First-principles data

When monoclinic HgGa$_2$Br$_8$ (C2/m, monoclinic) is calculated with r2SCAN+rVV10, the mercury 5d occupation number per atom is 10, the band center ε_5d − E$_{VBM}$ of occupied Hg states is -5.58 eV, the gallium 4s occupation number per atom is 1.0, the band center ε_4s − E$_{VBM}$ of occupied Ga states is -7.16 eV, the gallium 4p occupation number per atom is 1.6 and the bromine 4p occupation number per atom is 5.3.
When orthorhombic Y$_6$Cu$_2$Ag (Immm, orthorhombic) is calculated with r²SCAN, the σ$_{abs}$/V for a small spherical nanoparticle in water at λ = 400–700 nm is 24 μm²/μm³ and the σ$_{abs}$/V for a small spherical nanoparticle in water at λ = 700–1350 nm is 5.4 μm²/μm³.
We ran r²SCAN on monoclinic LaYPd$_2$ (P2$_1$/m, monoclinic) and found that its imaginary part of the dielectric constant due to interband transitions at 3 eV is 12 and its imaginary part of the dielectric constant due to interband transitions at 5 eV is 7.4.
When tetragonal LuOAt (P4/nmm, tetragonal) is calculated with r2SCAN+rVV10 shifted to the HSE06 gap, the direct optical absorption onset E$_{onset}$ at 1 μm⁻¹ is 3.71 eV, the theoretical onset–gap separation (E$_{onset}$ − E$_{gap}$) is 0.35 eV, the direct optical absorption onset E$_{onset}$ at 10 μm⁻¹ is 4.21 eV, the α$_{dir}$(589 nm) is 0.00 per μm and the maximum theoretical PV efficiency for a 0.5-micrometer-thick absorber (direct absorption only) is 0.5 %.
We ran r²SCAN on monoclinic Ba$_3$Pt$_2$Au$_4$ (C2/m, monoclinic) and found that its single-crystal elastic constant C46 is 4.1 GPa.
We ran r2SCAN+rVV10 on monoclinic HgI$_3$ (C2, monoclinic) and found that its mean Bader atomic volume of mercury is 26.9 Å3 and its mean Bader atomic volume of iodine is 44.9 Å3.
When NaPbNpBr6 (P-31c) is calculated with r2SCAN+rVV10 shifted to the HSE06 gap, the ordinary index n$_o$ at 589 nm (E ⊥ c) is 1.92 and the refractive index n in the crystallographic c direction at λ = 589 nm is 1.90.
When monoclinic RhGe$_2$ (C2/m, monoclinic) is calculated with r²SCAN, the average imaginary part of the interband relative permittivity (800–2500 nm) is 22.
When LiNdP4N8 (Pnma) is calculated with r2SCAN shifted to the HSE06 gap, the refractive index along the a axis at 589 nm is 2.10, the refractive index n$_b$ at 589 nm is 2.08 and the refractive index n in the crystallographic c direction at λ = 589 nm is 2.07.
When Zr3PtAl3Ge2 (P-62m) is calculated with r²SCAN, the imaginary part of the dielectric constant due to interband transitions at 0.5 eV is 46, the imaginary part of the dielectric constant due to interband transitions at 0.75 eV is 26, the imaginary part of the dielectric constant due to interband transitions at 1 eV is 30, the imaginary part of the dielectric constant due to interband transitions at 1.25 eV is 26, the imaginary part of the dielectric constant due to interband transitions at 1.5 eV is 23 and the imaginary part of the dielectric constant due to interband transitions at 2 eV is 26.
When tetragonal Fe$_3$Rh$_4$Ge (P4/mmm, tetragonal) is calculated with r²SCAN, the germanium 4p occupation number per atom is 2.9 and the E$_F$-referenced center of mass of the occupied Ge 4p partial DOS is -4.90 eV.
We ran r²SCAN on monoclinic Ti$_2$Pd$_3$Cu$_2$ (C2/m, monoclinic) and found that its ω$_p$ is 2.85 eV, its √⟨v_F²⟩ is 2.84 ×10⁵ m/s, its product of electrical resistivity ρ and carrier mean free path λ is 19.7 ×10⁻¹⁶ Ω m², its ω$_p$,min is 2.36 eV, its largest principal plasma frequency is 3.22 eV and its ρλ along the most favorable axis is 15.5 ×10⁻¹⁶ Ω m².
When HfZr2TiCu2 (P4mm) is calculated with r²SCAN, the mean Bader atomic volume of hafnium is 19.1 Å3, the mean Bader atomic volume of zirconium is 18.7 Å3, the mean Bader atomic volume of titanium is 12.6 Å3 and the mean Bader atomic volume of copper is 19.1 Å3.
We ran r2SCAN+rVV10 on triclinic KTe$_2$F$_9$ (P$\bar{1}$, triclinic) and found that its single-crystal elastic constant C44 is 14.3 GPa, its single-crystal elastic constant C55 is 12.7 GPa, its single-crystal elastic constant C66 is 14.2 GPa, its single-crystal elastic constant C14 is 3.6 GPa, its single-crystal elastic constant C15 is 3.8 GPa and its single-crystal elastic constant C16 is -1.4 GPa.
We ran r²SCAN on orthorhombic SrPd$_3$Al$_5$ (Cmcm, orthorhombic) and found that its V$_{zz}$ at the Sr nucleus is 1.49 ×10²¹ V/m², its strontium electric field gradient (EFG) asymmetry parameter is 0.31, its absolute value of eQV_zz/h at the strontium nucleus is 11.0 MHz and its highest ν$_{NQR}$(Sr) is 1.81 MHz.
When rhombohedral Ag$_2$Nb$_4$O$_{11}$ (R$\bar{3}$c, rhombohedral) is calculated with r2SCAN shifted to the HSE06 gap, the zero-frequency electronic refractive index is 2.39, the optical permittivity ε$_{opt}$ is 5.71, the index of refraction n for 589 nm light is 2.50, the static electronic birefringence is 0.118, the birefringence at 589 nm is 0.160 and the constringence is 16.
We ran r²SCAN on orthorhombic CoRuSi (Pnma, orthorhombic) and found that its average Bader charge of Co is 0.02 e, its average Bader charge of Ru is -0.74 e and its average Bader charge of Si is 0.72 e.
When CrMnAlC (P-3m1) is calculated with r²SCAN, the single-crystal elastic constant C11 is 337 GPa, the single-crystal elastic constant C12 is 76.6 GPa, the single-crystal elastic constant C13 is 89.0 GPa, the single-crystal elastic constant C33 is 322 GPa, the single-crystal elastic constant C44 is 126 GPa and the single-crystal elastic constant C14 is 4.6 GPa.
We ran r2SCAN+rVV10 shifted to the HSE06 gap on monoclinic K$_2$PmSmSe$_4$ (P2/m, monoclinic) and found that its refractive index at 589 nm normal to the ab plane is 2.33, its refractive index n$_b$ at 589 nm is 2.52 and its refractive index along the a axis at 589 nm is 2.52.
When TaVS (P21/c) is calculated with r²SCAN, the formation energy is -0.68 eV per atom.
When tetragonal LaNiGa$_3$ (I4mm, tetragonal) is calculated with r²SCAN, the volume is 18.7 Å³/atom.
When Mg6Ir2Au (P-3m1) is calculated with r²SCAN, the Ir 5d contribution to N(E$_F$) in states per eV per Ir atom is 0.63 and the Au 5d contribution to N(E$_F$) in states per eV per Au atom is 0.071.
When triclinic C$_{13}$H$_{23}$N$_3$O$_3$ (P1, triclinic) is calculated with r2SCAN+rVV10, the carbon 2p occupation number per atom is 2.8, the band center ε_2p − E$_{VBM}$ of occupied C states is -4.68 eV, the hydrogen 1s occupation number per atom is 0.7, the band center ε_1s − E$_{VBM}$ of occupied H states is -4.97 eV, the oxygen 2p occupation number per atom is 4.7 and the band center ε_2p − E$_{VBM}$ of occupied O states is -2.64 eV.
We ran r²SCAN on tetragonal Ba$_2$HfO$_4$ (I4/mmm, tetragonal) and found that its Pugh ratio (K/G) is 1.92, its longitudinal wave speed c$_L$ is 5.26 km/s, its v$_t$ is 2.91 km/s, its average speed of sound is 3.24 km/s, its Debye temperature (Θ$_D$) is 378 K and its lower limit of lattice thermal conductivity is 0.94 W/m-K.
When iridium-193 Mössbauer spectra of tetragonal SrHfZrIr$_2$ (I$\bar{4}$m2, tetragonal) is calculated with r²SCAN, the δ$_{IS}$ (Ir, rel. to Ir metal) is 2.66 mm/s.
When NbMn4Fe (F-43m) is calculated with r²SCAN, the imaginary part of the dielectric constant due to interband transitions at 3 eV is 21 and the imaginary part of the dielectric constant due to interband transitions at 5 eV is 9.6.
We ran r²SCAN on monoclinic Ni$_8$Zn$_2$Sn (C2/m, monoclinic) and found that its single-crystal elastic constant C44 is 104 GPa, its single-crystal elastic constant C55 is 43.9 GPa, its single-crystal elastic constant C66 is 103 GPa, its single-crystal elastic constant C15 is -23.1 GPa, its single-crystal elastic constant C25 is -1.5 GPa and its single-crystal elastic constant C35 is 22.4 GPa.
We ran r2SCAN+rVV10 on Tl2NbOCl5 (I4mm) and found that its thallium 6s occupation number per atom is 2.0, its band center ε_6s − E$_{VBM}$ of occupied Tl states is -2.80 eV, its thallium 6p occupation number per atom is 0.5, its band center ε_6p − E$_{VBM}$ of occupied Tl states is -2.30 eV, its niobium 4d occupation number per atom is 2.9 and its band center ε_4d − E$_{VBM}$ of occupied Nb states is -3.35 eV.
When CuSc5S4 (C2/m) is calculated with r²SCAN (remark: metallic, and in good metals electrons carry most of the heat), the Pugh ratio (K/G) is 1.68, the longitudinal wave speed c$_L$ is 6.72 km/s, the v$_t$ is 3.87 km/s, the average speed of sound is 4.30 km/s, the Debye temperature (Θ$_D$) is 489 K and the lower limit of lattice thermal conductivity is 1.2 W/m-K.
When Zn2VN3 (Cmc21) is calculated with r²SCAN, the single-crystal elastic constant C11 is 268 GPa, the single-crystal elastic constant C12 is 118 GPa, the single-crystal elastic constant C13 is 114 GPa, the single-crystal elastic constant C22 is 265 GPa, the single-crystal elastic constant C23 is 127 GPa and the single-crystal elastic constant C33 is 285 GPa.
When tetragonal Ca$_2$Cu$_4$GeAs$_3$ (P$\bar{4}$m2, tetragonal) is calculated with r²SCAN, the bulk modulus B$_0$ is 88 GPa.
When KZnPO4 (Pna21) is calculated with r²SCAN, the VB1–VB2 splitting is 0.00 eV.